{"formula": "hexagonal ordered LiSrSb0.5P0.5", "sg": "#187", "xc": "r2SCAN with spin-orbit coupling", "valence-band-edge valley splitting calculated with r²SCAN [meV]": 0.000}